| compound | space group | case | theory | remark | result |
|---|---|---|---|---|---|
| tetragonal MnCo7 | P4/mmm, tetragonal | - | MEAM (force field) | - | elastic stiffness c44 129.1 GPa; isotropic Poisson ratio (VRH) 0.359 |
| tetragonal GeO2 | I4/m, tetragonal | - | PBE+D3(BJ) | - | energy difference ΔE vs. the rutile-type polymorph 64.49 meV atom⁻¹ |
| B20-type MnGe | - | -1.5% biaxial strain in the (001) plane | DFT (PBEsol) | doubtful | DOS within ~0.2 eV of EF 0.780 states/eV per atom |
| TaWS4 | - | sheet | r2SCAN meta-GGA | - | DOS within ~0.2 eV of EF 0.348 states/eV per atom |
| rhombohedral Zn2HfSnO6 | R3, rhombohedral | -1% biaxial strain in the (0001) plane | MACE-MPA-0 (machine-learned potential) | - | E_strained − E_unstrained 2.444 meV atom⁻¹; mean in-plane normal stress in the tension-positive convention -3.277 GPa |
| Fe7Co | Pmmm | - | DFT (PBE) | doubtful | E_form 0.1 eV atom⁻¹ |
| MgCd2SeTe2 | Cm | +3% uniaxial strain along [010], other dimensions held | MACE-MPA-0+D3(BJ) (machine-learned potential) | - | E_strained − E_unstrained 5.349 meV atom⁻¹; applied uniaxial stress (σ > 0 for tension) 1.731 GPa |
| rhombohedral KNO3 | R32, rhombohedral | - | HSE06@PBE | - | theoretical band gap 5.2 eV |
| tetragonal K2MgCrF6 | I4/mmm, tetragonal | at 10 GPa | CHGNet 0.3.0 (machine-learned potential) | - | V/N 13 Å³ per atom |
| Ga5As4Sb | Cm | - | GFN1-xTB (tight binding) | - | V/N 25 Å³ per atom |
| rhombohedral FeCoAl2As2 | R-3m, rhombohedral | -2% biaxial strain in the (11-20) plane | DFT (PBE) | - | cell length c 20.68 angstrom; mass per unit volume 5.986 g/cm^3; average nearest-neighbour interatomic distance 2.388 angstrom; shortest Co–X distance (X in the first shell) 2.368 angstrom; longest Co–neighbour distance in the first coordination sphere 2.413 angstrom; relative change in the (11-20) interplanar spacing 1.960 % |
| rhombohedral ZnAuAlO4 | R3m, rhombohedral | at 16 GPa | DFT-LDA | - | V/N 10 Å³ per atom |
| orthorhombic ZrW3Si4 | Pmm2, orthorhombic | - | DFT-LDA | - | DOS within ~0.2 eV of EF 0.429 states/eV per atom |
| monoclinic ordered Zr0.5Ti0.5Se2 | P2/m, monoclinic | -0.5% biaxial strain in the (100) plane | PBE+D3(BJ) | - | longest Se–neighbour distance in the first coordination sphere 2.660 angstrom; relative change in the (100) interplanar spacing 0.265 % |
| monoclinic NiCu | C2/m, monoclinic | - | EAM (force field) | - | V/N 11 Å³ per atom |
| monoclinic Mg3Al2N4 | C2/c, monoclinic | +2% biaxial strain in the (100) plane | DFT-LDA | doubtful | reciprocal of the direction-averaged inverse hole effective mass 0.722 m_e |
| orthorhombic ordered Sn0.5Ge0.5O2 | Pmn21, orthorhombic | +3.38% shear strain between [001] and [100] | DFT (PBE) | - | average nearest-neighbour interatomic distance 1.956 angstrom; shortest Sn–X distance (X in the first shell) 2.035 angstrom; longest Sn–neighbour distance in the first coordination sphere 2.108 angstrom |
| Nb3ZrO8 | I-42m | +1.5% biaxial strain in the (110) plane | DFT (PBEsol) | doubtful: the cells may differ in a second way, such as a distortion that only some of them made, so their differences needn't come from the stated change | DOS within ~0.4 eV of EF 0.647 states/eV per atom; E_strained − E_unstrained -3.726 meV atom⁻¹; mean in-plane normal stress in the tension-positive convention -2.052 GPa |
| orthorhombic Cd7S3Se2Te2 | Imm2, orthorhombic | - | DFT (PBE) | - | V/N 30 Å³ per atom |
| YAu2Si2 | I4/mmm | - | MS2 | - | DOS within ~0.2 eV of EF 0.227 states/eV per atom |
| PdFe5 | P-6m2 | on the lattice of PdNi5 | DFT (PBEsol) | - | DOS within ~0.2 eV of EF 1.315 states/eV per atom; spin polarization near the Fermi level -57.67 %; maximum atom-resolved spin moment 2.582 μB |
| tetragonal NaAl2NbO6 | P4mm, tetragonal | - | DFT-LDA | doubtful: it relaxed to a cell whose proportions differ from the given one's by over 8% | V/N 12 Å³ per atom |
| rhombohedral RhCu5Al2 | R-3m, rhombohedral | - | BLYP | - | DOS within ~0.2 eV of EF 0.316 states/eV per atom |
| orthorhombic Pb2SnTiO6 | Pmm2, orthorhombic | +0.8% biaxial strain in the (001) plane | DFT (PBE) | - | unit-cell parameter a 3.906 angstrom; lattice parameter b 7.809 angstrom; cell length c 4.871 angstrom; mass per unit volume 7.567 g/cm^3; average nearest-neighbour interatomic distance 2.046 angstrom; shortest Ti–X distance (X in the first shell) 1.733 angstrom |